First-principles data

According to r²SCAN, a neutral oxygen vacancy in tetragonal O4RuSr in #88 (O-rich) has a formation energy of 2.45 eV.
At the r²SCAN level, a neutral Se vacancy in KCuPdSe5 in P21/m (Se-rich) shows a formation energy of 0.34 eV.
According to r2SCAN+rVV10, a neutral Ag vacancy in AgMgGaSe3 in Cm (Ag-rich) has a formation energy of 0.55 eV.
According to r²SCAN, a neutral palladium vacancy in hexagonal In2LaPd3 in #191 (Pd-rich) has a formation energy of 1.31 eV.
According to r²SCAN, a neutral N vacancy in Sc3ZrN4 in Pm-3m (N-rich) has a formation energy of 4.21 eV.
At the r²SCAN level, a neutral manganese vacancy in orthorhombic Al5CoMn in #63 (Mn-rich) shows a formation energy of 1.43 eV.
At the r²SCAN level, a neutral oxygen vacancy in orthorhombic BiCu3O6 in #65 (O-rich) shows a formation energy of 0.60 eV.
According to r²SCAN, a neutral iron vacancy in monoclinic Al16Fe3Y4 in #6 (Fe-rich) has a formation energy of 0.15 eV.
According to r²SCAN, a neutral tantalum vacancy in hexagonal Ru3Ta in #187 (Ta-rich) has a formation energy of 1.55 eV.
According to r²SCAN, a neutral potassium vacancy in orthorhombic Au3In4K in #62 (K-rich) has a formation energy of 1.76 eV.
At the r²SCAN level, a neutral sulfur vacancy in trigonal Ag2BaS2 in #164 (S-rich) shows a formation energy of 2.86 eV.
At the r2SCAN+rVV10 level, a neutral antimony vacancy in stibnite-type BiSbSe3 (Sb-rich) shows a formation energy of 2.15 eV.
At the r2SCAN+rVV10 level, a neutral silver vacancy in tetragonal Ag2GeMgTe4 in #82 (Ag-rich) shows a formation energy of 0.44 eV.
At the r²SCAN level, a neutral molybdenum vacancy in rhombohedral MoO6V3 in #155 (Mo-rich) shows a formation energy of 0.88 eV.
At the r²SCAN level, a neutral copper vacancy in trigonal BaCu4S4 in #164 (Cu-rich) shows a formation energy of -0.62 eV.
According to r2SCAN+rVV10, a neutral sulfur vacancy in monoclinic LaS3Sb in #14 (S-rich) has a formation energy of 1.59 eV.
According to r2SCANh, a neutral oxygen vacancy in orthorhombic bismuth metasilicate in #36 (O-rich) has a formation energy of 3.82 eV.
According to r2SCAN+rVV10, a neutral Ge vacancy in Ge3Te4 in R-3m (Ge-rich) has a formation energy of 0.57 eV.
At the r²SCAN level, a neutral nitrogen vacancy in monoclinic HfN6Sc5 in #12 (N-rich) shows a formation energy of 4.50 eV.
According to r²SCAN, a neutral sulfur vacancy in spinel CdS4Y2 in #227 (S-rich) has a formation energy of 3.86 eV.
At the r2SCAN+rVV10 level, a neutral sulfur vacancy in perovskite barium hafnium sulfide (S-rich) shows a formation energy of 3.58 eV.
According to r2SCAN+rVV10, a neutral zinc vacancy in orthorhombic K2Te4Zn3 in #72 (Zn-rich) has a formation energy of 1.69 eV.
According to r²SCAN, a neutral copper vacancy in stannite CdCu2SiTe4 (Cu-rich) has a formation energy of 0.16 eV.
At the r²SCAN level, a neutral niobium vacancy in trigonal barium cadmium niobate in #164 (Nb-rich) shows a formation energy of 13.74 eV.